First-principles data

At the r2SCAN meta-GGA level, BaMg2O3 (C2/m, monoclinic) shows an elastic shear modulus of 35 GPa and a tensile modulus of 92 GPa.